1. In3GaSe4 in Cm, +1.2% uniaxial strain along [010]: HSE06@PBE computed band gap 0.8 eV
2. wurtzite magnesium oxide in P6₃mc: PBE0@PBE computed band gap 5.8 eV [measured: MgO (Fm-3m): band gap 7.6 eV]
3. Zn₃Cd₃S₅Se in P3m1: HSE06@PBE computed band gap 2.2 eV
4. SnTiBa₂O₆ in Fm3̄m: r2SCAN meta-GGA computed band gap 3.0 eV
5. CdCa₃Rb₄Cl₁₂ in Im3̄m: DFT (PBE) computed band gap 4.7 eV
6. ZnMgO₂ in P3m1, (0001) biaxial strain, ε = +1.2%: r2SCAN meta-GGA computed band gap 2.0 eV [measured: Mg0.5Zn0.5O (alloy): band gap 4.5 eV (film)]
7. PtWSi in Amm2: r2SCAN meta-GGA computed band gap 0.0 eV
8. ZrHf₂SiO₈ in Pmm2: DFT (PBE) computed band gap 1.7 eV
9. cadmium chloride in P4̄m2: DFT-LDA (remark: doubtful: it relaxed to a cell whose proportions differ from the given one's by over 8%) computed band gap 2.6 eV [measured: CdCl2 (phase not stated): band gap 6.7 eV (35 K, approximate, onset of interband transition above exciton peak, reflectance)]
10. PtP₂SnSe₆ in C2, uniaxial strain ∥ [001]: +1%: r2SCAN+rVV10 computed band gap 0.7 eV
11. Ta₂LiRbO₆ in R3m: DFT-LDA computed band gap 2.6 eV
12. PZT 50/50 in Pmm2, +4.5% biaxial strain in (001), no Poisson relaxation: HSE06 hybrid DFT (remark: doubtful: the cells may differ in a second way, such as a distortion that only some of them made, so their differences needn't come from the stated change) computed band gap 3.6 eV
13. Zn2InAl3O8 in R-3m, at 8 GPa: HSE06 hybrid DFT computed band gap 4.8 eV
14. C15 ScAl2 in Fd-3m: SCAN computed band gap 0.0 eV [measured: band gap 0 eV (C15 (Cu2Mg type), a metal, no gap)]
15. ZnCdTe₂ in P4̄m2: HSE06@PBE computed band gap 1.5 eV
16. Li3Sb in Fm-3m: GW (G₀W₀@PBE) computed band gap 1.3 eV [measured: band gap 1.25 eV (β)]